Computed values

r2SCAN+rVV10 with HSE06 band edges run on F-43m GaSb (110) contacted by Pnma Co2Si (001) (remark: this method failed a lab check: a barrier's change between two metals on one substrate) finished: barrier height ΦBn = 0.366 eV, barrier height ΦBp = 0.249 eV
r2SCAN with HSE06 band edges run on BAs (110)/Gd interface (remark: this method failed a lab check: a barrier's change between two contacts on one III–V crystal; this method failed a lab check: a barrier's change between two nitrides or other such compounds on Si or Ge; 4f levels left out) finished: barrier height ΦBn = 1.41 eV, barrier height ΦBp = 0.349 eV